compound	symmetry	functional	computed direct gap Eg,dir [eV]
Li3PSe4 (lithium tetraselenophosphate)	No. 121	r²SCAN+D3(BJ)	2.350
AlLaH6	No. 225	HSE06	3.823